- Al(CH3)2Cl* on Al/Rh-terminated RhAl(110) precovered with 15.8 Al*/nm², lateral cell area: 1.01 nm²: r2SCAN+rVV10//rev-vdW-DF2 (remark: the same calculation in rev-vdW-DF2 missed its lab check on clean surfaces) adsorption energy (negative values indicate binding) -1.31 eV, change in E_ads with respect to the pristine surface (positive = less strongly bound) 0.55 eV
- Hf(NMe2)4 adsorbed on AlN(10-10), with one NH2 on each top Al and one H on each top N, molecular adsorption, coverage 1.08 nm⁻²: HSE06-D3//r2SCAN+rVV10 (remark: not checked against measurements) E_ads (negative for stable adsorption) -1.14 eV
- adsorbed CuI on the aluminum-terminated (001) surface of θ-phase CuAl2 precovered by 19.2 hydrogen atoms per square nanometer, lateral cell area: 1.46 nm²: RPBE//rev-vdW-DF2 (remark: the same calculation in rev-vdW-DF2 missed its lab check on clean surfaces) adsorption energy (negative values indicate binding) -2.42 eV, change in E_ads with respect to the pristine surface (positive = less strongly bound) 0.13 eV
- C2H6 adsorption on the pristine TiN(111) slab with Ti termination, molecular adsorption, coverage 1.08 nm⁻²: RPBE (remark: the same calculation in r2SCAN+rVV10 missed its lab check; the slab's magnetism is unchecked; at best metastable, as a reacted form is lower in r2SCAN+rVV10) E_ads (negative for stable adsorption) -0.01 eV
- adsorbed N2H4 on Ir(111) (cyclopentadienyl precoverage 1.9 nm⁻²), lateral cell area: 1.61 nm²: RPBE//rev-vdW-DF2 (remark: the same calculation in rev-vdW-DF2 missed its lab check on clean surfaces; the layer has a lower arrangement that the search missed) adsorption energy (negative values indicate binding) -0.50 eV
- RuCl4 on the (0001) surface of ruthenium precovered with 7.9 CO species per nm², lateral cell area: 1.02 nm²: optB88-vdW//rev-vdW-DF2 (remark: the same calculation in rev-vdW-DF2 missed its lab check on clean surfaces) adsorption energy (negative values indicate binding) -3.85 eV
- W(CH3)6 on Si-terminated tetragonal WSi2(112) with 4.8 preadsorbed I atoms per nm², lateral cell area: 1.24 nm²: r2SCAN+rVV10//rev-vdW-DF2 (remark: the same calculation in rev-vdW-DF2 missed its lab check on clean surfaces) adsorption energy (negative values indicate binding) -0.43 eV, change in E_ads with respect to the pristine surface (positive = less strongly bound) 0.17 eV
- HCHO on the (110) surface of molybdenum precovered with 12.5 CO species per nm², lateral cell area: 1.12 nm²: rev-vdW-DF2 (remark: this method missed its lab check on clean surfaces) adsorption energy (negative values indicate binding) -1.01 eV, change in E_ads with respect to the pristine surface (positive = less strongly bound) 1.38 eV
- H2 adsorbate on Si-terminated NiSi2(111) bearing 9.5 Cl atoms nm⁻², lateral cell area: 1.15 nm²: RPBE//rev-vdW-DF2 (remark: the same calculation in rev-vdW-DF2 missed its lab check on clean surfaces; the surface itself rearranges) adsorption energy (negative values indicate binding) 0.01 eV, change in E_ads with respect to the pristine surface (positive = less strongly bound) -0.01 eV
- ZrCl4 on clean B3 (zinc-blende) ZnS(110), molecular adsorption, coverage 0.82 nm⁻²: RPBE-D3//r2SCAN+rVV10 (remark: the same calculation in r2SCAN+rVV10 missed its lab check) E_ads (negative for stable adsorption) -0.89 eV
- H2 adsorbate on Si-terminated Mo3Si(110) bearing 14.8 O atoms nm⁻², lateral cell area: 1.35 nm²: optB88-vdW//rev-vdW-DF2 (remark: the same calculation in rev-vdW-DF2 missed its lab check on clean surfaces; the surface itself rearranges; the layer rearranges into a lower form than its reference) adsorption energy (negative values indicate binding) -0.09 eV
- pyridine adsorbed on GaN(10-10), with one OH on each top Ga and one H on each top N, molecular adsorption, coverage 1.01 nm⁻²: RPBE-D3//r2SCAN+rVV10 (remark: not checked against measurements) E_ads (negative for stable adsorption) -0.61 eV